Simulation summary

binary-encounter-Bethe (BEB) theory on Hartree-Fock orbitals with an ωB97M-V threshold run on gaseous Sn(GeH3)Cl3, name: trichloro(germyl)tin (remark: not checked against measurements) finished: total electron-impact ionization cross section at 12 eV = 0.227 Å², total electron-impact ionization cross section at 15 eV = 2.00 Å², total electron-impact ionization cross section at 20 eV = 6.38 Å², total electron-impact ionization cross section at 30 eV = 12.0 Å², total electron-impact ionization cross section at 50 eV = 16.1 Å², total electron-impact ionization cross section at 70 eV = 16.6 Å²
binary-encounter-Bethe (BEB) theory on Hartree-Fock orbitals with an ωB97M-V threshold run on gaseous NiCl2(thf), name: dichloro(tetrahydrofuran)nickel (remark: not checked against measurements; Hartree-Fock's electronic state may differ from DFT's) finished: total electron-impact ionization cross section at 12 eV = 0.280 Å², total electron-impact ionization cross section at 15 eV = 2.18 Å², total electron-impact ionization cross section at 20 eV = 6.14 Å², total electron-impact ionization cross section at 30 eV = 12.2 Å², total electron-impact ionization cross section at 50 eV = 17.7 Å², total electron-impact ionization cross section at 70 eV = 19.2 Å²
binary-encounter-Bethe (BEB) theory on Hartree-Fock orbitals with an ωB97M-V threshold run on gaseous MoFCl5, name: pentachlorofluoromolybdenum (remark: not checked against measurements; Hartree-Fock's electronic state may differ from DFT's) finished: total electron-impact ionization cross section at 12 eV = 0.0793 Å², total electron-impact ionization cross section at 15 eV = 1.43 Å², total electron-impact ionization cross section at 20 eV = 5.58 Å², total electron-impact ionization cross section at 30 eV = 11.8 Å², total electron-impact ionization cross section at 50 eV = 17.3 Å², total electron-impact ionization cross section at 70 eV = 18.6 Å²